Compound; Symmetry; System; Theory; Result
Tl2Pt2O7 pyrochlore; -; at a temperature of 300 K; r²SCAN; "frequency at 50% cumulative lattice thermal conductivity 49 1/cm; frequency at 90% cumulative lattice thermal conductivity 173 1/cm"
C2H4K2N8O2; P21/c; -; r²SCAN+rVV10; "phonon cut-off frequency ν_max 3370 1/cm; highest LO phonon frequency at Γ 3370 1/cm; first moment of the normalized phonon density of states 847 1/cm; ΘD from the first moment of the phonon DOS 1624 K; maximum phonon gap 1552 1/cm; zero-point energy (ZPE) 157.5 meV atom⁻¹"